Simulation summary

| Formula | Space group | System | Method | Remark | Result |
|---|---|---|---|---|---|
| V_O–2H complex near the o-Hf0.5Zr0.5O2(100)/a-Al2O3 interface | - | in the amorphous Al2O3, 0.0 Å away from interface 1 | HISS | one site in one model; the same calculation in HSE06 missed its lab check | Et − EV (+2/0, o-Hf0.5Zr0.5O2) 4.77 eV |
| monolayer H-WTe2 on a polar monolayer of α-In2Se3-type Ga2S3 | - | 1×1 on 1×1 cells, the polar layer strained to fit, the polar layer's dipole away from H-WTe2, which lies on its sixfold side | r²SCAN+rVV10 | not checked against measurements | valence band offset (H-WTe2's edge minus the polar layer's) 2.010 eV; valence band edge of H-WTe2 relative to the vacuum below the polar layer -3.440 eV; conduction band offset (H-WTe2's edge minus the polar layer's) 1.034 eV; conduction band edge of H-WTe2 relative to the vacuum below the polar layer -2.249 eV |
| indium gallium oxide (amorphous, 1 In per 5 Ga) | - | Ga atom (bonded to 4 O; 3.04 Å from the defect) at an O vacancy (charge 0; the missing O was bonded to 1 In and 2 Ga; nearest metals Ga at 1.6 Å, Ga at 2.1 Å, In at 2.2 Å, Ga at 3.0 Å and Ga at 3.3 Å) | r2SCAN | such values missed their lab check; a learned potential made the glass | ⁷¹Ga quadrupolar coupling constant C_Q -15.8 MHz; asymmetry parameter of the nuclear quadrupole interaction 0.85 |
| monoclinic HfO2 | P21/c | F on O's site next to Sr on Hf's site, charge 0, spin 1/2, on the O site with 3 Hf at a mean 2.08 Å, about C1 symmetry, nucleus: Hf with 7 O at 2.03 to 2.27 Å, 3.91 Å from the atom with the most spin | r²SCAN on HSE06 geometries | this charge is never the stable one; the isotropic part lacks core polarization | isotropic hyperfine coupling constant of ¹⁷⁷Hf 5.71 MHz; ¹⁷⁷Hf anisotropic hyperfine parameter b (A∥ = a + 2b) 3.50 MHz |
| the gas-phase dissociation Ru(NH2)(hfac)(CO)2 → Ru(NH2)(hfac)(CO) + CO | - | hfac: hexafluoroacetylacetonato | r²SCAN-D4//ωB97X-D3(BJ) | not checked against measurements; a ground state's spin is unsure | BDE at 0 K 1.81 eV |
| amorphous HfO2 on amorphous InGa3Zn2O8 | - | O atom (bonded to 3 Hf at 2.05 to 2.30 Å; 2.6 Å from the defect's centre; 1.7 Å into the amorphous HfO2 from the interface) at an O vacancy (charge +2; 1.1 Å into the amorphous HfO2 from the interface) in a stack | PBEsol ΔSCF on HSE06 geometries | atoms' shifts narrowly missed their lab check; one small model of the interface; includes a wider rearrangement of the stack | O 1s XPS peak shift toward higher binding energy from the average position inside the amorphous HfO2 before the defect is introduced 0.48 eV; initial-state contribution to the O 1s core-level shift relative to the mean line position inside defect-free amorphous HfO2 0.60 eV; O 1s final-state shift, referenced to the mean peak position in the interior of the pristine amorphous HfO2 -0.12 eV |
| zinc-blende GaP | F-43m | interstitial B, in the lowest form on its migration path | HSE06 | a rival form or path lies close; not checked against measurements | relaxation volume (charge state -1, electron reservoir at the VBM) 10.5 Å3; relaxation volume (charge state -1, electron reservoir at the CBM) 13.7 Å3 |
| hexagonal HfB2 | No. 191 | AlB2-type, (0001)[1-100] shear, other stress components relaxed | r2SCAN | past the first instability in r2SCAN | strain energy at 24.5% shear strain 408.6 meV per atom; strain energy at 28% shear strain 503.7 meV per atom; strain energy at 31.5% shear strain 597.9 meV per atom |
| amorphous La2Si2O7 | - | one H2 molecule, at one cell's bottleneck, in a ring of 2 La, 3 Si and 5 O atoms, centred 1.76 Å from the nearest atom of the undisturbed glass, closest contact H to O 1.96 Å, at the transition state | r²SCAN+rVV10 | a learned potential made the glass; a structure isn't fully relaxed; the top is approximate, as no saddle converged | net molecular charge (Bader) -0.02 e; length of the intramolecular bond (r_intra) 0.740 Å; displacement of the most displaced atom of the amorphous host 0.52 Å; ΔE_strain of the amorphous host 0.39 eV |
| amorphous phase of In-Ga-Zn-O with 2:3:1 cation stoichiometry | - | 36 Ga atoms, quenched structure 3, no defects | r2SCAN | not checked against measurements; a learned potential made the glass | site-averaged Ga 1s binding energy shift ΔEB neglecting final-state effects for the 22 atoms with a first coordination shell of 4 O, relative to the overall Ga average 0.05 eV; site-averaged Ga 1s binding energy shift ΔEB neglecting final-state effects for the 14 atoms with a first coordination shell of 5 O, relative to the overall Ga average -0.08 eV |
| Ba-alloyed RP Sr5Ti4O13 (1 Sr → Ba per 2 f.u.) | - | no residual stress, S.G. P1, a ≤ b in the ideal RP frame | PBEsol | not checked against measurements; functionals disagree on whether it's polar; includes local shifts around the defects | avg. Ti polar shift ∥ a 0.024 Å; b component of the average Ti polar displacement 0.026 Å; average c-axis polar displacement of titanium atoms 0.002 Å |
| O/InP(110) with 8.2 O atoms nm⁻² adsorbed on the originally clean surface | - | removal of one surface atom as PO(g), 1.47 nm² slab cell | r²SCAN+rVV10 | not checked against measurements; a rebuilt layer, which a real surface needn't reach; an upper bound | removal energy of the most easily removed site found, with surface species providing any ligands 5.02 eV |
| the gas-phase insertion InF3 + SiHCl → In(SiHClF)F2 | - | - | ωB97X-D3(BJ) | - | In···F distance for the cleaved bond in the product 3.38 Å; Mayer bond order (MBO) of the cleaved In–F bond in the product 0.00; length of the newly formed In–Si bond in the product 2.52 Å; In-Si Mayer BO (bond formed, product) 0.89; length of the newly formed Si–F bond in the product 1.59 Å; Si-F Mayer BO (bond formed, product) 1.13 |
| Zn-substituted polar orthorhombic ZrO2 with Zn on 3.12% of cation sites and 1.56% of the O sites vacant to compensate it | - | epitaxially strained to the (001) plane of the polar phase at +2% biaxial strain, in its own lowest-energy orientation, single Zr31ZnO63 SQS | HSE06 on r²SCAN+rVV10 geometries | not checked against measurements | film energy relative to the polar orthorhombic phase (Pca2_1) film -14.0 meV per formula unit |
| triclinic Ge4Se3S | No. 2 | Mg_Ge, ordered alloy, Wyckoff 2i, site coordination 1 S + 2 Se, d_avg = 2.53 Å | r²SCAN+rVV10 | - | closest magnesium–sulfur distance, charge state 0 2.47 Å; displacement of Mg from the lattice site in charge state 0 0.18 Å |
| the reaction Ti(N(CH3)2)3(Cp)* → Ti(cyclo[CCHCHCHCH])(N(CH3)2)3* + H* on Si-terminated C54-TiSi2(111) precovered with 2.8 (Cp) per nm² | - | 1.82 nm² cell | rev-vdW-DF2 | this method missed its lab check on clean surfaces' barriers | energy barrier for the surface reaction from the adsorbed initial state 1.74 eV; transition-state energy referenced to the vapour-phase reactant 1.06 eV |
| cubic RuSi | No. 221 | (110) equi-biaxial tensile straining with free Poisson relaxation perpendicular to the plane | PBEsol | - | mean in-plane true stress σ∥ (biaxial ε = 0.8%) 3.20 GPa; mean in-plane true stress σ∥ (biaxial ε = 2%) 7.81 GPa; mean in-plane true stress σ∥ (biaxial ε = 4%) 14.4 GPa |
| vacancy-compensated Ga-doped Hf0.5Zr0.5O2 in the antipolar Pbca structure, 12.5% Ga on cation sites, 3.12% V_O on O sites | - | epitaxially strained to the (111) plane of the polar phase at +2% biaxial strain, in its own lowest-energy orientation, single Hf14Zr14Ga4O62 SQS | r²SCAN+rVV10 | - | effective number of nearest neighbors of O 3.3; mean interatomic distance from O to its bonded neighbors 2.124 Å |
| F⁻-induced Ge-Ge bond breaking in Ge(OH)F2-GeH3 (a germanium cluster model) in water | - | 3 added explicit waters, c(etchant) = 1 mol/L, along the associative path | ωB97M-V/SMD//B3LYP-D4 | this method missed its lab check | electronic energy of the entrance-channel complex relative to the separated-reactant asymptote -45.9 kJ mol⁻¹; electronic energy of the first transition state relative to the separated reactants (Ge-F forms and Ge-O forms) 17.1 kJ/mol; electronic energy of the first intermediate (adduct) relative to the separated reactants -45.3 kJ mol⁻¹; electronic energy at the second saddle point (breaking Ge···Ge bond) with the separated reactants taken as zero 65.8 kJ mol⁻¹; INT2 electronic energy relative to infinitely separated reactants (bond broken, new substituent on the central atom) 49.1 kJ mol⁻¹; relative electronic energy of TS3 (transfer of 2 H, separated reactants = 0) 62.0 kJ mol⁻¹ |
| a single Co adatom on Cu(111) with Sn in a quarter of its top layer | - | - | r²SCAN+rVV10 | this method missed its lab check on metal adatoms; the added element's arrangement is assumed | ΔE_ads from the free atom (negative = exothermic) -3.270 eV |
| Si dangling bond (backed by two Si and one O) with added H near the interface of SiO2 on Si(001) under 1.5% biaxial tension | - | in the silicon, 0.8 Å away from interface 2 | HISS | one site in one model; shallow levels aren't counted; a lower structure may be missing | equilibrium charge state for any Fermi level position in the Si gap 0.00 e |
| indium gallium oxide (amorphous, 2 In per 1 Ga) | - | O atom (neighbours In at 2.07 Å (which has 5 O), In at 2.08 Å (5 O), In at 2.24 Å (6 O)), quenched sample no. 5, free of defects, convolved with a 1 eV broadening function, energies calibrated on the observed peak of ZnO | r²SCAN with half a core hole | not checked against measurements; a learned potential made the glass | maximum cross-section σ_max of the 1st of 4 O K-edge absorption peaks 0.88 Mb; maximum cross-section σ_max of O K-edge absorption peak 2 of 4 1.16 Mb; O K-edge absorption cross section at the 3rd of 4 peaks 0.62 Mb; O K-edge XAS peak cross-section (peak 4 of 4) 0.50 Mb |
| gaseous CoOCl2 | - | name: dichlorooxocobalt | binary-encounter-Bethe (BEB) theory on G0W0 levels//ωB97X-D3(BJ) | not checked against measurements | total electron-impact ionization cross section Q_ion(12 eV) 0.0239 Å²; total electron-impact ionization cross section Q_ion(15 eV) 1.11 Å²; total electron-impact ionization cross section Q_ion(20 eV) 3.41 Å²; total electron-impact ionization cross section Q_ion(30 eV) 6.64 Å²; total electron-impact ionization cross section Q_ion(50 eV) 9.68 Å²; total electron-impact ionization cross section Q_ion(70 eV) 10.6 Å² |
| reaction Hf(cyclo[CCHCHCHCH])CpCl* → Hf(cyclo[CCHCHCHCH])Cl* + (Cp)* on Hf/N-terminated HfN(100) | - | - | rev-vdW-DF2 | this method puts whole depositions too far uphill | ΔEr (each adsorbed species calculated separately) 0.22 eV |